DFT results

crystal, symmetry, functional, cell volume per atom [Å^3/atom]
NiCs4O5, C2/m, r2SCAN+U, 25.3